HfSe3 (hafnium selenide) (Cmcm), (110) face, outermost layer Se, subsurface Hf, from the bulk band edges | HSE06 | ionisation energy 5.3 eV
Zr5Sb3P (10-11) surface (P63/mcm), outermost layer ZrSb, subsurface ZrSb and Zr and, on the other side, outermost layer Zr2P, subsurface ZrSb | r2SCAN | mean E_surf 1.19 J/m² | average isotropic surface stress (positive = tensile) 1.6 N/m